We ran rev-vdW-DF2 on CdAt2 (I-42d) and found that its elastic stiffness constant C33 is 14.85 GPa, its elastic stiffness constant C44 is 8.81 GPa, its max. Γ phonon freq. (computed cell) is 128.8 cm^-1, its polycrystalline Poisson's ratio ν (Hill average) is 0.289, its longitudinal wave speed cL in a polycrystal is 1.667 km/s and its transverse acoustic velocity vT in polycrystalline form is 0.908 km/s. We ran r²SCAN on tetragonal Cu₂MgGeTe₄ (I4̄) and found that its elastic stiffness constant C33 is 68.80 GPa, its elastic stiffness constant C44 is 28.96 GPa, its polycrystalline Poisson's ratio ν (Hill average) is 0.309, its longitudinal wave speed cL in a polycrystal is 3.820 km/s, its transverse acoustic velocity vT in polycrystalline form is 2.008 km/s and its θD^el is 219.0 K. When rhombohedral LiInSn₂O₆ (R3) is calculated with GGA-PBEsol, the elastic stiffness constant C33 is 219.9 GPa, the elastic stiffness constant C44 is 76.49 GPa, the polycrystalline Poisson's ratio ν (Hill average) is 0.278, the longitudinal wave speed cL in a polycrystal is 6.142 km/s, the transverse acoustic velocity vT in polycrystalline form is 3.404 km/s and the θD^el is 497.0 K. When hexagonal ZrPdSi (P6̄m2) is calculated with HSE, the elastic stiffness constant C33 is 175.6 GPa, the elastic stiffness constant C44 is 84.38 GPa, the max. Γ phonon freq. (computed cell) is 347.0 cm^-1, the polycrystalline Poisson's ratio ν (Hill average) is 0.304, the longitudinal wave speed cL in a polycrystal is 5.903 km/s and the transverse acoustic velocity vT in polycrystalline form is 3.130 km/s.